Calculated properties

## cadmium zinc selenide (CdZn3Se4) in #38
TPSS results
remark: doubtful: it includes the strain energy of another functional's geometry
E_form: -0.60 eV atom⁻¹

## Fe-Co-Ni compound FeCoNi in #44
MACE-MPA-0 (machine-learned potential) results
E_form: 0.01 eV atom⁻¹